[DFT-r2SCAN] NbZnMgLaN₄ (space group P3₁): magnetic moment = 0.00 μ_B/atom
[r2SCAN+rVV10] ordered BaGe₂Te₁.₅Se₃.₅ (space group F-43m): magnetic moment = 0.00 μ_B/atom
[DFT-r2SCAN] ordered K₀.₇₅Li₀.₂₅Si (space group P2₁/c): magnetic moment = 0.00 μ_B/atom
[DFT-r2SCAN] Zn₃Ag₆Si₅Te₁₂ (space group R3): magnetic moment = 0.00 μ_B/atom
[DFT-r2SCAN] V₄TaC₅ (space group I4/m): magnetic moment = 0.00 μ_B/atom
[DFT-r2SCAN] ScTaO4 (space group I41md): magnetic moment = 0.00 μ_B/atom
[r2SCAN+rVV10] ZnGe₂B₁₂ (space group Pnma): magnetic moment = 0.00 μ_B/atom
[r2SCAN+U] Cs2Ni2W3O12 (space group C2/m): magnetic moment = 0.00 μ_B/atom
[DFT-r2SCAN] La3ScAlS7 (space group P63) (remark: the magnetic order is undecided): magnetic moment = 0.05 μ_B/atom
[r2SCAN+rVV10] WTiO₄ (space group Cmmm): magnetic moment = 0.00 μ_B/atom
[DFT-HSE06] ordered BeGe₀.₅Si₀.₅N₂ (space group P-4m2): magnetic moment = 0.00 μ_B/atom
[r2SCAN+rVV10] K2CdGeSe4 (space group Pca21): magnetic moment = 0.00 μ_B/atom
[r2SCAN+rVV10] InCTe (space group P-6m2): magnetic moment = 0.00 μ_B/atom
[r2SCAN+U] Cu₃Ba₄O₇ (space group Cmmm): magnetic moment = 0.01 μ_B/atom
[DFT-r2SCAN] Ta₂O₃F₃ (space group Pmna) (remark: the magnetic order is undecided): magnetic moment = 0.00 μ_B/atom
[r2SCANh] BaTl₂O₄ (space group P2₁/m): magnetic moment = 0.00 μ_B/atom
[DFT-r2SCAN] Y3ScO6 (space group Ia-3): magnetic moment = 0.00 μ_B/atom
[DFT-r2SCAN] Ir₂W₅B₁₄ (space group Pmmn): magnetic moment = 0.00 μ_B/atom
[r2SCAN+U] FeCuLa₂O₆ (space group R-3): magnetic moment = 0.30 μ_B/atom
[DFT-r2SCAN] MoNb₄Ti₃C₈ (space group P-4m2): magnetic moment = 0.00 μ_B/atom
[HSE06+D3] indium selenide bromide (InSeBr) (space group P2₁/c): magnetic moment = 0.00 μ_B/atom
[DFT-r2SCAN] ordered Ba₀.₅Ca₀.₅Pt₂ (space group P6/mmm): magnetic moment = 0.00 μ_B/atom
[DFT-r2SCAN] magnesium silicon nitride (MgSiN₂) (space group P4₁2₁2): magnetic moment = 0.00 μ_B/atom
[DFT-r2SCAN] MgTm₅CaS₈ (space group P4₂/mmc) (remark: 4f moments left out): magnetic moment = 0.00 μ_B/atom